First-principles data

formula & symmetry & case & method & remark & result & experiment \\
\hline
BaCuCdAlSe4 & I-4 & (110) surface & r2SCAN+rVV10 & - & surface energy γ 0.60 J/m² & - \\
MgC2 & P42/mnm & - & the RPA on formation and cohesion (on r2SCAN's orbitals) & - & energy of formation from the elements within the RPA 0.18 eV/atom; RPA atomization energy per atom 5.01 eV/atom & formation enthalpy = 21 kcal/mol (298 K) \\
α-Ti$_{3}$Na$_{2}$Cl$_{8}$ (10$\bar{1}$1) & - & - & r2SCAN & - & surface energy γ 0.34 J/m² & - \\
FeMnO$_{3}$ & Cc, No. 9 & - & HSE06 & - & HSE06-calculated average altermagnetic (AM) splitting of opposite-spin bands 0.070 eV & - \\
MgBe8C3N2 & P-3m1 & - & r2SCAN & - & bulk modulus 200 GPa & - \\
AlCr$_{2}$Ti$_{2}$C$_{3}$ MAX phase & - & double counting: fixed, bands: pbesol, kelvin: 600 & PBEsol+DMFT at 600 K with a fixed double counting, paramagnetic & - & DMFT spectral gap in the paramagnetic state 0.0 eV; correlation-induced mass enhancement calculated with DMFT 1.90; Sommerfeld coefficient γ per formula unit from DMFT 21.7 mJ/(mol K²); largest persistent on-site moment along one axis in the paramagnetic DMFT solution 0.90 μB; largest single-axis instantaneous local moment from dynamical mean-field theory 2.13 μB & - \\
Ni$_{9}$CoY$_{2}$ & Immm, No. 71 & - & r2SCAN & - & magnetic moment 0.42 μB/atom & - \\
ScNiCaO$_{4}$ & P2$_{1}$2$_{1}$2$_{1}$, No. 19 & - & r2SCAN+U & the magnetic order is undecided & largest site-resolved magnetic moment 1.11 μB; magnetization 0.00 T; ferromagnetic stabilization energy relative to the lowest competing magnetic order 0.0 meV per magnetic atom & - \\